Calculated properties

Within DFT-r2SCAN, cubic Nb3Ru4Al8 [Fm-3m, cubic] is found to have a shear modulus μ of 96 GPa and a Young's modulus of elasticity of 244 GPa.

Within DFT-r2SCAN, cubic Cs4Na2La2H3F9 [Pm-3m, cubic] is found to have a shear modulus μ of 16 GPa and a Young's modulus of elasticity of 40 GPa.

Within DFT-r2SCAN, tetragonal ordered Hf0.5Ti0.5Fe [P4/mmm, tetragonal] is found to have a shear modulus μ of 109 GPa and a Young's modulus of elasticity of 275 GPa.

orthorhombic ScWB3 [Cmcm, orthorhombic] was studied in DFT-r2SCAN, where its shear modulus μ equals 235 GPa and its Young's modulus of elasticity equals 543 GPa.